Calculated properties

NiAl$_2$, (100) thin film, ~8 Å thick ({100} of the parent tetragonal lattice) | HLE17 | DOS within ~0.2 eV of E$_F$ 0.333 states/eV per atom